Calculated properties

With r²SCAN+rVV10, we obtain for the reaction H* + H* → H2(g) (recombinative desorption) at neighbouring atoms of two dimers in one row (Si-H and Si-H) on otherwise clean (2×1)-Si(001) with a lone Ge atom right below the active site (2.36 nm² cell) (remark: a bare dimer is flat rather than buckled in some state) a H-H distance at the transition state (a bond that the reaction forms) of 0.81 Å, a Si-H distance at the transition state (a bond that the reaction breaks, shorter of two) of 2.22 Å, a Si-H distance at the transition state (a bond that the reaction breaks, longer of two) of 2.25 Å and a lower bound on the transition state's imaginary frequency of 300 cm-1.